When La2NbRh4As3 (P-4m2) is calculated with DFT-r2SCAN, the L* is 74, the a* is 0.00, the b* value is -1 and the chroma (C*ab) is 1.
We ran r2SCAN+rVV10 on Na2AsBr5 (C2, no. 5) and found that its hull distance is 76 meV/atom, its cohesive energy Ec is 2.66 eV per atom and its density ρ is 3.58 g/cm3.